DFT results

Compound; Case; Theory; Remark; ¹⁷O QCC (C_Q) [MHz]; Quadrupolar asymmetry parameter ηQ
underdense amorphous InGaZnO4 of density 5.24 g/cm³; "O atom (bonded to 2 In and 1 Zn; to 1 In and 2 Zn without the defect; 2.77 Å from the defect) at an O vacancy holding one H (charge -1; as H on metal; the missing O was bonded to 1 In and 2 Zn; nearest metals In at 1.7 Å, Zn at 1.8 Å, Zn at 1.9 Å, Zn at 2.5 Å and Zn at 3.2 Å)"; r²SCAN; "such values missed their lab check; a learned potential made the glass; metals trap two of the electrons, and in HSE06 such forms are almost never as stable as charge +1"; 6.06; 0.23